bare Al(111), surface Al atom (bonded to 6 Al, and to Cl and Mo of the adsorbate; 0.3 Å above the adsorbate-free surface's top heavy atom) beside the adsorbed product of the step MoCl5 → MoCl4* + Cl*, coverage 0.91 per nm²; r²SCAN+rVV10 (remark: the product may have lower forms); shortest bond length Al-Al: 2.82 Å; longest bond length Al-Al: 2.88 Å; bond length Al-Cl (to the adsorbate): 2.31 Å; bond length Al-Mo (to the adsorbate): 2.95 Å